- FeCsF₆ [R-3m, No. 166]: SevenNet-0 (machine-learned potential) (remark: without LO-TO splitting) highest-frequency Γ mode without LO–TO splitting 526 cm-1